Within MACE-MPA-0+D3(BJ) (machine-learned potential), Zn2SSe [P3m1] is found to have an energy relative to the R3m structure of 3.45 meV/atom.

ordered Cd0.5Zn0.5Te [P3m1, no. 156] was studied in TM (remark: doubtful: the cell isn't fully relaxed), where its energy relative to the R3m structure equals 2.73 meV/atom.

Within DFT-PBEsol, ordered Ga0.5Al0.5P [P-4m2, no. 115] is found to have an energy relative to the R3m structure of 1.17 meV/atom.

Within MS2, AlSe [C2/m, no. 12] (remark: doubtful: it includes the strain energy of another functional's geometry) is found to have an energy relative to the R3m structure of 56.10 meV/atom.

zinc-blende GeC was studied in PET-MAD-S 1.6 (machine-learned potential), where its energy relative to the R3m structure equals -5.37 meV/atom.

Within PET-OMat-S+D3(BJ) (machine-learned potential), GaS [R-3m, no. 166] is found to have an energy relative to the R3m structure of 2.40 meV/atom.

GaMo2C MAX phase [P63/mmc, no. 194] was studied in PET-OMAD-S (machine-learned potential), where its energy relative to the R3m structure equals -3.09 meV/atom.

Within PBEsol+D3, ε-InSe [P-6m2, no. 187] (remark: doubtful: it includes the strain energy of another functional's geometry) is found to have an energy relative to the R3m structure of 0.94 meV/atom.

Within r2SCAN+rVV10, cubic GeTe [Fm-3m] is found to have an energy relative to the R3m structure of 25.08 meV/atom.

Within PBEsol+D3(BJ), rock-salt MgTe is found to have an energy relative to the R3m structure of -123.7 meV/atom.

ZnHOF [Pmn21, no. 31] was studied in r2SCAN+D3(BJ)-ATM, where its energy relative to the R3m structure equals -14.12 meV/atom.

Within RPA@r2SCAN, GaV2C [R-3m, no. 166] is found to have an energy relative to the R3m structure of 50.75 meV/atom.